First-principles data

At the rVV10 level, a neutral missing selenium atom ($\mathrm{v_{Se}}$) (site 2 of 4) in SnPt$_{3}$S$_{4}$Se$_{4}$ (space group #156) (36-atom cell) shows an average DOS within approximately ±0.4 eV of the Fermi level of 0.238 states/eV per atom.
At the EAM (force field) level, CoAl$_{3}$ (space group #164) (remark: without LO-TO splitting) shows a top zone-centre optical mode of 365 cm-1.
At the vdW-DF-cx level, iodine at the tellurium position ($\mathrm{I_{Te}}$) (site 3 of 6) in a sheet of SnSb$_{3}$Te$_{6}$ (1 in 12) shows a workfunction of 4.80 eV.
According to SOGGA, a neutral missing carbon atom ($\mathrm{v_{C}}$) in Y$_{4}$CNO$_{2}$ (space group #139) (32-atom cell) has an average DOS within approximately ±0.4 eV of the Fermi level of 0.236 states/eV per atom.
According to r2SCAN+D3(BJ), aluminum at the titanium position ($\mathrm{Al_{Ti}}$) in delta′-dititanium nitride (1 in 20) has an average DOS within approximately ±0.4 eV of the Fermi level of 0.451 states/eV per atom.
According to r2SCAN, ScRh$_{2}$Si$_{2}$ (space group #139) has an enthalpy of formation of -1.09 eV/atom.
According to LDA, Zr$_{3}$Hf$_{2}$TiGeSi$_{2}$ (space group #38) has an average DOS within approximately ±0.4 eV of the Fermi level of 0.725 states/eV per atom.
According to r2SCAN, a neutral missing tin atom ($\mathrm{v_{Sn}}$) (site 2 of 3) in Sn$_{3}$GeO$_{5}$ (space group #4) (36-atom cell, from the pure elements) has a defect formation enthalpy ΔH$_{f}$ of 2.05 eV.
According to SCAN+rVV10, InGa$_{2}$AlS$_{6}$ (space group #15) (remark: doubtful: it includes the strain energy of another functional's geometry) has an enthalpy of formation of -0.90 eV/atom.
According to r2SCAN, CaTiIrGa (space group #216) has a volume of 16.6 A^3/atom.
At the DSH level, K2ScTlCl6 (space group R3) shows a computed largest spacing between adjacent energy levels near the Fermi level of 7.139 eV and a computed HOMO-LUMO gap of 7.139 eV.
According to r2SCAN, titanium at the niobium position ($\mathrm{Ti_{Nb}}$) (12-fold site) in Nb$_{5}$As$_{4}$ (space group #87) (1 in 15) has an average DOS within approximately ±0.4 eV of the Fermi level of 0.461 states/eV per atom.
According to r2SCAN+SOC, Pd$_{7}$SeTe$_{8}$ (space group #12) (middle pair) has an average DOS within approximately ±0.4 eV of the Fermi level of 0.525 states/eV per atom.
According to DD-RSH-CAM, a neutral missing indium atom ($\mathrm{v_{In}}$) (site 1 of 3) in Y$_{2}$Sc$_{2}$In$_{3}$N$_{7}$ (space group #160) (42-atom cell) (remark: doubtful: the moment doesn't fit the electron count, so bands are partly filled on this k-mesh) has a computed largest spacing between adjacent energy levels near the Fermi level of 1.647 eV, a computed HOMO-LUMO gap of 0.000 eV, a net μ$_{spin}$ per cell of 2.5 μB and a maximum site-projected spin moment of 0.544 μB.
According to PBEsol, Y2IrGe (space group P21/m) has a lowest optical-branch frequency at the BZ center (negative for an imaginary mode) of 63.55 cm-1.
According to vdW-DF2, tungsten at the tin position ($\mathrm{W_{Sn}}$) in 2H-tin disulfide (1 in 9) (remark: doubtful: the moment doesn't fit the electron count, so bands are partly filled on this k-mesh) has a computed HOMO-LUMO gap of 0.000 eV.
At the PBEsol level, PdNiGe2 (space group P21/m) shows an enthalpy of formation of -0.43 eV/atom.
According to PBEsol, a neutral zirconium-on-cobalt antisite ($\mathrm{Zr_{Co}}$) in ZrCoCu$_{4}$ (space group #216) (24-atom cell) (remark: doubtful) has a net μ$_{spin}$ per cell of 0.662 μB.
According to vdW-DF-C09, the (101) surface of Sr2La4Sn3O2 (space group I4/mmm) (14.5 Å film) (remark: doubtful: it includes the strain energy of another functional's geometry) has a surface energy of 0.97 J/m2.
According to PET-MAD-S 1.6 (machine-learned potential), Sr$_{2}$AuCu (space group #11) has a volume of 28.8 A^3/atom.
At the r2SCAN+D4 level, LaAu6Si2 (space group P4/mmm) shows an average DOS within approximately ±0.4 eV of the Fermi level of 0.352 states/eV per atom.
According to rev-vdW-DF2, Ta$_{9}$As$_{2}$Te$_{16}$ (space group #1) (middle pair) has an average DOS within approximately ±0.4 eV of the Fermi level of 0.382 states/eV per atom.
According to r2SCAN, Pb substituting for Sn (6-fold site) in Ir2PdSn4 (space group R-3m) (1 in 16) has an average DOS within approximately ±0.4 eV of the Fermi level of 0.406 states/eV per atom.
At the r2SCAN level, MnFe$_{2}$Al (space group #139) shows a maximum site-projected spin moment of 2.663 μB.
At the r2SCAN+SOC level, a neutral gold-on-indium antisite ($\mathrm{Au_{In}}$) in CaAu$_{2}$In (space group #225) (32-atom cell, from the pure elements) shows a defect formation enthalpy ΔH$_{f}$ of 0.40 eV.
At the PBEsol level, the (100) surface plane of MgHgSe$_{2}$ (space group #33) (14.8 Å film) shows a surface energy of 0.30 J/m2.
According to r2SCAN, Cs2BrClF2 (space group I4mm) has a lattice parameter along the a axis of 4.269 angstrom and a lattice parameter c of 19.78 angstrom.
At the PBEsol level, the (100) surface of ScHf2Si2 (space group P4/mbm) (14.0 Å film) shows a surface energy of 2.30 J/m2.
At the r2SCAN level, a (110)-oriented film of FeCoZn (about 10 Å thick, with Ni for the outermost Co) shows an average DOS within approximately ±0.2 eV of the Fermi level of 0.585 states/eV per atom, a spin polarisation near the Fermi level of -49.69 % and a maximum site-projected spin moment of 3.012 μB.
According to HSE06, LiTiPtGa (space group #129) has an average DOS within approximately ±0.4 eV of the Fermi level of 0.304 states/eV per atom.
At the r2SCAN level, the (001) surface of BaAu2VSe4 (space group I222) (8.3 Å film) shows a magnetic moment per atom of 0.12 μB/atom.
At the r2SCAN level, the (001) surface of TiFeP (space group Pnma) (6.7 Å film) (remark: doubtful) shows an average DOS within approximately ±0.2 eV of the Fermi level of 0.502 states/eV per atom, a spin polarisation near the Fermi level of -0.40 % and a maximum site-projected spin moment of 2.720 μB.